Calculated properties

compound	symmetry	theory	E_f [eV/atom]
Au₃PTe₄	I4̄2m	DFT-PBEsol	0.09
WP	P6̄m2	PET-OMat-S (machine-learned potential)	-0.42